Simulation summary

Pt2In3 in P-3m1, #164
functional: r²SCAN
cell volume per atom: 20.2 Å³/atom

TiNbSn2As2 in P4mm
functional: HSE
cell volume per atom: 19.6 Å³/atom

CaCoIn2 in Cmcm, #63
functional: GGA-PBEsol
cell volume per atom: 20.6 Å³/atom

Ba4TiRuO8 in Cmmm, -1.5% uniaxial strain along [010]
functional: GGA-PBEsol
cell volume per atom: 14.8 Å³/atom

Zn3SnHg2S6 in P1, #1, uniaxially strained by -2.4% along [100]
functional: PET-OMAD-S (machine-learned potential)
cell volume per atom: 22.9 Å³/atom

BaIr in Cmcm, #63
functional: MACE-MPA-0 (machine-learned potential)
cell volume per atom: 31.5 Å³/atom

Zr2Ti2Hg in Cmmm, #65
functional: r²SCAN
cell volume per atom: 20.2 Å³/atom

C28H26Ge2 in P-1, #2
functional: r2SCAN+D3(BJ)
cell volume per atom: 10.4 Å³/atom